| compound | symmetry | case | theory | remark | result | experimental value |
|---|---|---|---|---|---|---|
| RbCrI3 | C2/m | - | PBEsol+DMFT | - | long-time d-shell moment in the paramagnet (maximum over sites) 4.075 μB; maximum equal-time d-shell moment 4.140 μB | - |
| monoclinic Ca2IrGaO6 | C2/m | - | MACE-MPA-0 (machine-learned potential) | without LO-TO splitting | highest phonon wavenumber at q = 0 (without LO–TO splitting) 673 cm^-1 | - |
| orthorhombic CH4N2O | P21212 | P = 2 GPa | r2SCAN+D3(BJ) | - | lowest zone-center optical phonon frequency (negative if imaginary) 76.93 cm^-1 | - |
| rhombohedral Rb3TeO3F3 | R3 | fixed Cs3TeO3F3 cell | DFT (PBEsol) | - | bulk modulus 15 GPa | - |
| orthorhombic Co6HfTaTiSi6 | Fmm2 | - | DFT (r2SCAN) | - | density 8.111 g/cm^3; average nearest-neighbor distance ⟨dNN⟩ 2.322 Å; lattice parameter a 5.146 Å; lattice parameter b 9.581 Å; cell parameter along the c axis 15.44 Å; ⟨d⟩ from the Ta site to its 16 NNs 2.908 Å | - |
| Cu3Ni3Sn2 | Pm | -2.4% biaxial strain in the (010) plane | PET-MAD-S 1.6 (machine-learned potential) | - | cell volume per atom 13 Å^3/atom | - |
| monoclinic Sn4S6TeSe | Pm | - | vdW-DF2 | doubtful: it includes the strain energy of another functional's geometry | E_form -0.2 eV atom⁻¹ | - |
| triclinic C6H4ClN3 | P-1 | - | r2SCAN+D3(BJ) | doubtful | me* 3.79 m0 | - |
| rhombohedral ordered Sn0.25Ge0.75Se | R-3m | - | SevenNet-0 (machine-learned potential) | - | E_form -0.3 eV atom⁻¹ | - |
| MnInGe | I4mm | - | PBEsol+DMFT | - | long-time d-shell moment in the paramagnet (maximum over sites) 2.942 μB; maximum equal-time d-shell moment 3.235 μB | - |
| monoclinic KAuCdS2 | P2/c | +0.5% [100] uniaxial strain | hybrid DFT (HSE06) | - | longest S bond length in the first coordination shell 2.623 Å; average transverse strain -0.179 % | - |
| B1 CdO | - | - | DFT (r2SCAN) | doubtful: the gap is so narrow that the bands may be crossed or inverted | calculated min. direct gap 1.328 eV | smallest direct gap 2.3 eV (rocksalt, optical band gap) |
| monoclinic Ti2ZrMoSe8 | C2/m | (100) in-plane biaxial strain of -1.5% | rVV10 | - | density of states N(E) averaged over approximately EF ± 0.4 eV 0.486 states/eV per atom; spin polarization ratio near the Fermi energy 11.88 %; largest atomic spin magnetic moment 0.916 μB; strain energy Es 3.334 meV atom⁻¹; avg. in-plane stress (+ = tension) -1.576 GPa | - |
| cubic perovskite SrFeO3 | Pm-3m | 120° spin-spiral state | DFT-LDA | - | largest atomic spin magnetic moment 2.587 μB; ΔE vs. the FM-start solution 235.5 meV per Fe atom | SrFeO3 (cubic perovskite, Pm-3m): ordered moment 2.7 μB (for Fe, spiral order, near-stoichiometric oxygen) |
| V2Si | I4/mcm | - | MACE-MPA-0 (machine-learned potential) | without LO-TO splitting | highest phonon wavenumber at q = 0 (without LO–TO splitting) 319 cm^-1 | - |
| trigonal ZrTi2Pt3Si3 | P3m1 | (0001) in-plane biaxial strain of +1% | PET-OMat-S+D3(BJ) (machine-learned potential) | - | cell volume per atom 17 Å^3/atom | - |